DFT results

Crystal & Symmetry & Case & Theory & Remark & Net spin moment of the cell [μB] & Largest spin moment on one atom [μB] \\
\hline
Mg$_{4}$Zn$_{3}$O$_{7}$ & R3m, #160 & $\mathrm{N_{O}}$ (site 5 of 7), 14.3% N doping & LDA & doubtful: the moment doesn't fit the electron count, so bands are partly filled on this k-mesh & 0.640 & 0.575 \\